First-principles data

ωB97X-D3(BJ) gives gaseous GaCpMe⁺ (singlet, cation of: (cyclopentadienyl)(methyl)gallium) a ZPE of 3.313 eV.
ωB97X-D3(BJ) predicts that gaseous MoCp2Br (name: bromobis(cyclopentadienyl)molybdenum) has a ZPE of 4.696 eV.